## cubic hafnia
DFT (PBEsol) results
theoretical band gap: 3.8 eV
measured: HfO2 (phase not stated): band gap 5.8 eV (approximate)

## NbTaCSi in R3m, No. 160
MACE-MPA-0 (machine-learned potential) results
modulus of rigidity (Hill average): 52.49 GPa
Young's modulus (Voigt–Reuss–Hill average): 143.3 GPa
elastic stiffness coefficient c11: 279.0 GPa
elastic stiffness coefficient c12: 138.7 GPa
elastic stiffness coefficient c13: 137.2 GPa
elastic stiffness coefficient c33: 217.4 GPa

## V₂GeO₄F₂ in Pnma, No. 62, (100) plane strained biaxially by +2%
HSE06 hybrid DFT results
theoretical band gap: 3.1 eV

## LaCeBr6 in P-6, +1% uniaxial strain along [11-20]
PBE+D3(BJ)+U results
largest atomic spin magnetic moment: 0.990 μB